## CaRuCuSi₂ (100) (space group I-4m2, No. 119), t_film = 6.0 Å
HSE results
remark: doubtful: it includes the strain energy of another functional's geometry
specific surface energy: 1.5 J/m²

## NaLiTe (010) (space group Pnma, No. 62), t_film = 4.6 Å
GAM results
specific surface energy: 0.3 J/m²

## Ba2Pd6GeAs (space group R-3m), (11-20) surface, 6.7 Å film
HSE results
remark: doubtful: it includes the strain energy of another functional's geometry
specific surface energy: 0.8 J/m²

## FeCo₂ (001) (space group C2/m, No. 12), t_film = 15.8 Å
EAM (force field) results
specific surface energy: 2.3 J/m²

## AgAl (001) (space group Fd-3m, No. 227), t_film = 10.0 Å
HSE results
remark: doubtful: it includes the strain energy of another functional's geometry
specific surface energy: 1.0 J/m²

## Ni₃Ge₂ (0001) (space group R-3m, No. 166), t_film = 12.2 Å
HSE results
remark: doubtful: it includes the strain energy of another functional's geometry
specific surface energy: 1.5 J/m²

## CsCl-type OsAl (110), t_film = 10.6 Å
SevenNet-l3i5 (machine-learned potential) results
specific surface energy: 2.3 J/m²

## Ba₂AgO₄ (001) (space group I4/mmm, No. 139), t_film = 12.9 Å
r²SCAN results
specific surface energy: 0.5 J/m²